{"compound": "BZO (BaZrO3)", "space_group": "No. 167", "system": "(10-10) slab, film 3.4 angstroms in thickness", "method": "HSE06", "surface formation energy [J m⁻²]": 0.9}